Computed values

Crystal; Space group; Case; Theory; Remark; Result
the second intermediate in the aqueous cleavage of the Si-O bond of SiF3-OSiH3 (a cluster model of SiO2) by acid hydrolysis with H3O⁺; -; "1 further explicit water, etchant at 1 mol/L, associative path; at this point: adduct"; B3LYP-D4/C-PCM; a structure keeps a stray imaginary mode; Si-O distance (bond to the leaving group) 1.967 Å
interstitial C near the interface between nitrided SiO2 and the polar faces of 4H-SiC; -; 5.9 Å into the 4H-SiC from interface 1, the Si face, (0001), of 4H-SiC against nitrided SiO2, bonded to 1 C + 2 Si at charge +2, bonded to 1 C + 3 Si at charge -2; TASK; "one site in one model; the same calculation in HSE06 missed its lab check"; effective correlation energy U (charge +1) 0.58 eV
single tungsten adatom on bare TiN(111) ending in Ti; -; -; transition-state theory on RPBE with rev-vdW-DF2's prefactor; "the same calculation in r2SCAN+rVV10 missed its lab check on barriers; the program warned about an electronic state; the slab's magnetism may be an artefact"; "rate per path of hopping in the easiest direction (25 °C) 3e+08 s⁻¹; rate per path of hopping in the easiest direction (100 °C) 1.7e+09 s⁻¹; rate per path of hopping in the easiest direction (250 °C) 1.3e+10 s⁻¹; rate per path of hopping in the easiest direction (400 °C) 3.8e+10 s⁻¹"
transition state in the aqueous oxidation of the Si-Si bond of SiH(OSiH3)(SiH3)-SiH3 (a cluster model of silicon's native oxide) by H2O2 with HCl; -; "3 further explicit waters, etchant at 1 mol/L, its parts already together, one-step oxidation; at this point: 2 Si-O bonds form, Si-Si breaks, O-O breaks and 2 H transfers"; ωB97M-V/SMD//B3LYP-D4; -; "Si-Si Wiberg bond order (bond to the leaving group) 0.82; intrinsic atomic orbital charge on the central Si 0.81 e; intrinsic atomic orbital charge on the leaving Si 0.34 e; Si-O Wiberg bond order (forming bond) 0.42"
La2O3(0001) (hexagonal), starting from the bare surface, with 5.8 O per square nanometre exchanged for 2 Br apiece; -; 1.20 nm² cell; RPBE//r²SCAN+rVV10; a rebuilt layer, which a real surface needn't reach; shift of the vacuum level from the unmodified surface (against the potential deep in the slab) 1.59 eV
baddeleyite-type hafnium dioxide; -; substitutional W impurity at the Hf site paired with the O vacancy (WHf–VO), charge +1, spin 1/2, on the O site with 4 Hf at a mean 2.20 Å, about C1 symmetry, nucleus: Hf with 6 O at 2.00 to 2.23 Å, 3.48 Å from the atom with the most spin; r²SCAN on HSE06 geometries; -; net spin on the atom (in its Voronoi cell) -0.008 electrons
iridium monosilicide; Pnma, orthorhombic; V_Ir–F complex, F next to 1 Si and 1 Ir; r2SCAN; -; "Bader charge of F -0.86 e; Bader volume of F 10.1 Å³"
wurtzite aluminum nitride; -; substitutional Mg impurity at the Al site paired with the Al vacancy (MgAl–VAl), charge -1, spin 3/2, about Cs symmetry, nucleus: N with 3 Al at 1.86 to 1.89 Å, 3.49 Å from the atom with the most spin, mean of 2 alike; PBEsol on HSE06 geometries; -; "isotropic ¹⁴N hyperfine coupling a 7.07 MHz; axial ¹⁴N hyperfine coupling b (A∥ = a + 2b) 9.64 MHz; quadrupole coupling eQVzz/h of ¹⁴N 4.15 MHz; net spin on the atom (in its Voronoi cell) 0.647 electrons"
In2O3(111) (bixbyite, clean surface); -; Cl atom (bonded to 2 In of the surface) of reacted HfCl4 (split into Cl3Hf (on In and O) and Cl (on In)), coverage 0.56 per nm²; HSE06 ΔSCF on r²SCAN+rVV10 geometries; "its lab check passed, but had no case like this; other products may be lower"; core-level Cl 2p3/2 binding energy (from the vacuum level of the adsorbate-free surface, calibrated to one measured line) 203.28 eV
uncovered (111) face of aluminum; -; W atom (bonded to 5 Cl, and to 4 Al of the surface) of intact adsorbed WCl5, coverage 0.91 per nm²; PBEsol ΔSCF on r²SCAN+rVV10 geometries; "not checked against measurements; may be in another magnetic state; less sure for a transition metal in a compound"; core-level W 4f7/2 binding-energy shift (relative to W bonded to 6 F in gaseous WF6, after adding the adsorbate-free surface's work function) -9.53 eV
α-cristobalite SiO2(101) with 4.9 single silanols per nm²; -; "reaction In-O-H* + ZnEt2 → In-O-ZnEt* + C2H6 (next cycle's ligand exchange; following O-H* + InMe3 → O-InMe2* + CH4 and then O-InMe2* + H2O → O-InMe(OH)* + CH4 and then O-InMe(OH)* + H2O → O-In(OH)2* + CH4; the grafted In is bonded to one O and one OH of the surface), 1.63 nm² cell"; transition-state theory on rev-vdW-DF2//r²SCAN+rVV10; "r2SCAN+rVV10 missed its lab check on barriers; the starting surface has a lower form"; "log10 of the rate of crossing the barrier in s⁻¹ (from the gas at 1 Torr, per free site, 100 °C) -1.7; log10 of the rate of crossing the barrier in s⁻¹ (from the gas at 1 Torr, per free site, 200 °C) -1.4; log10 of the rate of crossing the barrier in s⁻¹ (from the gas at 1 Torr, per free site, 300 °C) -1.2; log10 of the rate of crossing the barrier in s⁻¹ (from the gas at 1 Torr, per free site, 400 °C) -1.0; log10 of the rate constant of crossing the barrier in s⁻¹ (from the adsorbed state, 100 °C) 3.9; log10 of the rate constant of crossing the barrier in s⁻¹ (from the adsorbed state, 200 °C) 5.6"
aqueous conversion of [Mg(C3H2O4)(OH)(H2O)3]⁻ (octahedral, singlet, ligand bound by 2 carboxyl O) to [Mg(C3H2O4)(OH)(H2O)2]⁻ (trigonal bipyramidal, singlet, ligand bound by 2 carboxyl O); -; "balanced by liquid water; ligand, in any protonation state: malonate"; PBE0-D3(BJ)/SMD//B3LYP-D4 with no outer waters; not checked against measurements; standard Gibbs energy change at 25 °C -6.1 kJ/mol
HfAu3; Pmmn, orthorhombic; (001) top surface, current in that plane and perpendicular to [100], single crystal with fully diffuse surfaces, with the a axis shorter than b; r²SCAN + a Boltzmann size-effect model; "not checked against measurements; its bulk resistivity comes from a calculation that missed its lab check"; "thin-film resistivity at 295 K (5 nm thick) 19.5 μΩ cm; thin-film resistivity at 295 K (10 nm thick) 16.9 μΩ cm; thin-film resistivity at 295 K (20 nm thick) 15.6 μΩ cm"
substitutional K on the W site in amorphous W50Si20N30; -; mean over sites; r2SCAN; a learned potential made the glass; "Bader charge of K 0.64 e; Bader volume of K 13.7 Å³; magnetic moment of K 0 μB; distance from K to its nearest atom 2.39 Å"
Dy2O3; Ia-3; Ru on Dy's site, on the 8a site with 6 O neighbours at a mean 2.28 Å; r²SCAN with HSE06 band edges; -; "zero phonon line (hole capture at charge 0) 3.04 eV; relaxation energy (hole capture at charge 0) 0.81 eV; mean phonon energy (hole capture at charge 0) 62 meV; lower bound on the Huang Rhys factor (hole capture at charge 0) 13.0; classical barrier to nonradiative capture (hole capture at charge 0) 1.53 eV; emission width at 300 K (hole capture at charge 0) 0.58 eV"
amorphous InGaZnO_x (In/Ga/Zn molar ratio 2/1/3); -; "In atom (bonded to 5 O; 2.29 Å from the defect) at an O vacancy (charge +2; the missing O was bonded to 3 In and 1 Zn; nearest metals In at 2.3 Å, In at 2.3 Å, In at 2.4 Å, Zn at 2.8 Å and Zn at 3.3 Å)"; r2SCAN; "such values missed their lab check, which had only other elements; a learned potential made the glass"; "quadrupole coupling C_Q of ¹¹⁵In 277 MHz; field-gradient asymmetry η 0.34"
bare Mo(110); -; "band of the symmetric stretch of H bonded to Mo and Si (mixed with the antisymmetric stretch of H bonded to Mo and Si; one mode per cell) at the reacting site after the step SiH2Cl* → SiH2* + Cl* (earlier: SiH2Cl2 dissociates at its bond to Cl), 1.1 nm² cell"; r²SCAN+rVV10; "such values missed their lab check in r2SCAN+rVV10; the product may have lower forms"; "harmonic wavenumber 1578 cm-1; harmonic wavenumber with D in place of H 1121 cm-1"
IGZO; P2/m, monoclinic; substitutional W impurity at the In site paired with the Ga vacancy (WIn–VGa), Ga and Zn ordered in rows, charge -1, spin 1/2, on the In site with 6 O at a mean 2.19 Å, about C1 symmetry, nucleus: Ga with 5 O at 1.79 to 2.14 Å, 3.62 Å from the atom with the most spin; r²SCAN on HSE06 geometries; "sensitive to the k-mesh; the sign means little, as η is near 1"; quadrupole coupling eQVzz/h of ⁶⁹Ga -39.2 MHz
bond-breaking step CH3OH* → CH3O* + H* on oxygen-precovered ruthenium (0001), 11.8 O nm⁻²; -; 1.02 nm² cell; RPBE//rev-vdW-DF2; not checked against measurements; reaction energy (each species adsorbed separately) 0.64 eV
β-silicon nitride; -; N vacancy paired with an interstitial H atom (V_{N}–H_{i}), on the N site with 3 Si neighbours at a mean 1.73 Å, net spin 1 μB at charge +1 and 0 μB at charge 0, in a metastable form at charge 0; DD-r²SCAN + one-dimensional multiphonon theory with HSE06 coupling; "one charge is never the lowest (negative U); a lower electronic state was found; such values missed their lab check badly, and real capture can be far faster"; direct multiphonon capture cross-section at 300 K (hole capture at charge 0) 2.9e-19 cm²
bond-breaking step BH3* → BH2* + H* on boron-precovered rhodium (211), 10.3 B nm⁻²; -; 1.07 nm² cell; r²SCAN+rVV10//rev-vdW-DF2; "the same calculation in rev-vdW-DF2 missed its lab check on clean surfaces' barriers; the slab's lower magnetic state isn't used"; "activation barrier from the adsorbed reactant 0.32 eV; reverse activation barrier from the separately adsorbed products 0.72 eV; energy of the transition state relative to the gas-phase reactant -2.62 eV; energy of the transition state less that on the clean surface, both relative to the gas 0.21 eV"
reaction 3 MoO2Cl2(g) + (CH3)3CNH2(g) → MoN(s) + 2 MoOCl3(g) + 4 CO(g) + 11/2 H2(g); -; -; r²SCAN+rVV10//rev-vdW-DF2; this method missed its lab check, putting depositions too far uphill; "electronic reaction energy 9.19 eV; reaction free energy with each gas at 1 bar (200 °C) 2.84 eV; reaction free energy with each gas at 1 bar (300 °C) 1.79 eV; reaction free energy with each gas at 1 bar (400 °C) 0.74 eV"
tantalum monocarbide; Fm-3m, cubic; free-standing (100) slab, 0.45 nm thick,, 2 atomic layers, 300 K, current along [001]; PBEsol + non-self-consistent spin-orbit coupling on rescaled r²SCAN geometries; not checked against measurements; "ballistic conductance per width (Fermi level shifted by -0.2 eV) 5.24 G₀/nm; ballistic conductance per width (Fermi level shifted by -0.1 eV) 5.42 G₀/nm; ballistic conductance per width (Fermi level shifted by +0.1 eV) 5.99 G₀/nm; ballistic conductance per width (Fermi level shifted by +0.2 eV) 6.02 G₀/nm"
GeH4 adsorbed on hydroxylated rutile SnO2(110), with 4.7 terminal OH and 4.7 bridging OH per nm²; -; coverage 0.78 per nm², intact; RPBE-D3//r²SCAN+rVV10; "not checked against measurements; depends on the slab's thickness"; adsorption energy (negative if bound) -0.23 eV
the product complex of the gas-phase protolysis TaH2Cp2I + HI → TaHCp2I2 + H2; -; singlet; ωB97X-D3(BJ); -; "H-H distance (bond that the reaction forms) 0.76 Å; H-H Mayer bond order (bond that the reaction forms) 0.98"
amorphous InGaZnO_x (In/Ga/Zn molar ratio 1/4/1); -; "O atom (neighbours Ga at 1.90 Å (which has 4 O), Ga at 1.93 Å (5 O), Ga at 2.01 Å (5 O), Zn at 2.05 Å (4 O); 2.34 Å from the defect) at an O vacancy (charge 0; the missing O was bonded to 1 In, 1 Ga and 2 Zn; nearest metals Zn at 1.7 Å, In at 1.7 Å, Zn at 1.8 Å, Ga at 2.4 Å and Ga at 3.6 Å)"; LAK with a full core hole on r²SCAN geometries; "such values missed their lab check; a learned potential made the glass"; "shift of the onset of the O K-edge absorption (relative to the same atom without the defect) -0.29 eV; shift of the centroid of the O K-edge absorption (relative to the same atom without the defect) -0.22 eV"
post-reaction complex of the ligand exchange RhH2Cl + SiH4 → RhH3 + SiH3Cl in the gas phase; -; singlet; PW6B95-D3(BJ)//ωB97X-D3(BJ); not checked against measurements; enthalpy at 298 K relative to the separated reactants -145.8 kJ/mol
amorphous In-Ga-Zn oxide (In:Ga:Zn = 3:1:1); -; "O atom (bonded to 3 In and 1 Zn; to 3 In without the defect; 3.33 Å from the defect) at an O vacancy (charge 0; the missing O was bonded to 3 In and 1 Zn; nearest metals In at 1.8 Å, In at 2.1 Å, Zn at 2.4 Å, In at 2.4 Å and Ga at 2.9 Å)"; r2SCAN; "not checked against measurements; a learned potential made the glass; with the core hole its sign may differ"; "initial-state O 1s binding-energy shift (relative to its element's mean in the defect-free film) -0.48 eV; initial-state O 1s binding-energy shift (relative to the same atom without the defect) 0.09 eV"
hydrolytic cleavage of the scandium–nitrogen bond of the ScN model compound ScCl2(H2O)-NHSc(OH)2(H2O) by H2O in an aqueous medium; -; 3 further explicit waters, in pure water, hydrolysis; r²SCAN-D4/SMD//B3LYP-D4; "this method missed its lab check; the change with temperature is unreliable; the metal has fewer neighbors than in many solids, so may react far more easily than its film; the metal may hold too few waters; ωB97M-V's barriers on metals are below measured ones; forms with a further bridge, which can be much lower, were left out"; "log10 of the Eyring rate per bond in s⁻¹ (80 °C, in pure water) 4.8; log10 of the Eyring rate per bond in s⁻¹ (160 °C, in pure water) 6.2"
amorphous In-Ga-Zn oxide (In:Ga:Zn = 1:3:2); -; "O atom (of a hydroxyl; neighbours Zn at 2.03 Å (which has 4 O), In at 2.22 Å (5 O), Ga at 2.27 Å (5 O); H at 0.975 Å; 0.98 Å from the defect) at interstitial H (charge +1; as a hydroxyl; nearest metals Zn at 2.2 Å, Zn at 2.4 Å, In at 2.6 Å, Zn at 2.6 Å and Ga at 2.9 Å)"; LAK on r²SCAN geometries; "such values missed their lab check; a learned potential made the glass"; "quadrupole coupling C_Q of ¹⁷O -6.08 MHz; field-gradient asymmetry η 0.28"
AlAs (F-43m) with Si on 3.12% of the Al sites (6.8×10²⁰ cm⁻³); -; periodic array of neutral dopants, at the undoped r2SCAN lattice, no spin-orbit coupling; LAK on r²SCAN geometries; not checked against measurements; "Fermi level above the conduction band edge (undoped host with as many electrons in rigid bands) 0.301 eV; density of states at the Fermi level (undoped host with as many electrons in rigid bands) 3.9e+21 per eV per cm³"
clean Ag(111) single-crystal surface; -; ordered monolayer of C6H6O (R-OH → RO* + ½ H2, R = phenyl), 3.97 molecules per nm², 2 per cell; rev-vdW-DF2; "this kind of calculation missed its lab check; such tilts were far too large"; mean tilt of the tails from the surface normal 29 degrees